| Compound | Space group | System | Theory | Remark | ⁹¹Zr isotropic hyperfine coupling constant [MHz] |
|---|---|---|---|---|---|
| monoclinic zirconia | P2_1/c, no. 14 | F_O–N_O complex, charge -1, spin 1/2, on the O site with 4 Zr at a mean 2.21 Å and the O site with 3 Zr at a mean 2.09 Å, about C1 symmetry, nucleus: Zr with 7 O at 2.06 to 2.30 Å, 5.7 Å from the atom with the most spin | r²SCAN on HSE06 geometries | hardly checked against measurements for such a metal; much of the isotropic part may be the PAW potential's error; the isotropic part is numerically unsure by about 3 MHz; the orbital term is left out, and may be large; the isotropic part lacks core polarization; in a test radical the isotropic part was over 25% off the all-electron value | -5.40 |